The recoil ejection of NH from the surface of β-Si3N4(0001) functionalized with 6.0 F/nm² and 6.0 NH/nm² (kick 25° from the outward normal at a random open azimuth to the group NH as a whole, which has 2 N-Si bonds to the surface and whose N lies 1.32 Å below the highest atom, 1.50 nm² cell at 0 K) was studied in RPBE on r2SCAN geometries (remark: not checked against measurements), where its frozen-fragment dissociation energy for loss of neutral NH equals 6.87 eV.

Within RPBE on r2SCAN geometries, the recoil ejection of Hf from the surface of rearranged form of bare monoclinic HfO2(001), then modified (O replaced by 2 F: 2.8 per nm²) (kick along the outward normal to the Hf atom, which has 4 Hf-O and 2 Hf-F bonds to the surface and lies 1.21 Å below the highest atom, 1.06 nm² cell at 0 K) (remark: not checked against measurements) is found to have a rigid dissociation energy for loss of neutral Hf (no atoms relaxed) of 23.10 eV.

The recoil ejection of SiCl from the surface of Si0.5Ge0.5(100)-(2 × 1) with singly H-capped dimer atoms and 0.8 × 10¹⁴ cm⁻² of H replaced by Cl (whole SiCl group kicked along the outward surface normal, 3 Si–Ge bonds to the surface, group's Si atom 1.94 Å below the topmost atom, 1.22 nm² cell, 0 K) was studied in RPBE on r2SCAN geometries (remark: not checked against measurements), where its frozen-fragment dissociation energy for loss of neutral SiCl equals 4.94 eV.

The recoil ejection of SiH from the surface of bare buckled-dimer Si(100)-p(2×2) + H (6.8 nm⁻²) (SiH group with 3 Si–Si bonds to the solid and its Si at 1.40 Å below the outermost atom, launched as a whole along the outward normal, 1.18 nm² surface cell, T = 0 K) was studied in RPBE on r2SCAN geometries (remark: the same calculation in r2SCAN missed its lab check on differences between elements' cohesive energies), where its frozen-fragment dissociation energy for loss of neutral SiH equals 6.42 eV.

Within PBEsol on r2SCAN geometries, the recoil ejection of Cl from the surface of bare buckled-dimer Ge(100)-p(2×2) + Cl (12.5 nm⁻²) (Cl recoil perpendicular to and away from the surface, outermost site, 1 Cl–Ge surface bond, cell area 1.28 nm², 0 K) (remark: the same calculation in r2SCAN missed its lab check on differences between elements' cohesive energies) is found to have a rigid dissociation energy for loss of neutral Cl (no atoms relaxed) of 3.79 eV.

The recoil ejection of AlF from the surface of fluorinated α-Al2O3(0001), with 15.3 bridging F per nm², then modified (O replaced by 2 F: 0.7 per nm²) (whole AlF group kicked along the outward surface normal, 3 Al–F bonds to the surface, group's Al atom 1.63 Å below the topmost atom, 1.37 nm² cell, 0 K) was studied in HSE06 on r2SCAN geometries (remark: not checked against measurements), where its frozen-fragment dissociation energy for loss of neutral AlF equals 13.59 eV.

The recoil ejection of F from the surface of initially clean Al(110) with 8.9 F atoms added per nm² (F recoil perpendicular to and away from the surface, outermost site, 1 F–Al surface bond, cell area 0.90 nm², 0 K) was studied in PBEsol on r2SCAN geometries (remark: the same calculation in r2SCAN missed its lab check on differences between elements' cohesive energies), where its rigid dissociation energy for loss of neutral F (no atoms relaxed) equals 7.32 eV.

The recoil ejection of F from the surface of initially bare cubic TaN(100), then modified (added F: 2.6 per nm²) (F recoil perpendicular to and away from the surface, outermost site, 1 F–Ta surface bond, cell area 0.77 nm², 0 K) was studied in r2SCAN (remark: not checked against measurements), where its rigid dissociation energy for loss of neutral F (no atoms relaxed) equals 6.15 eV.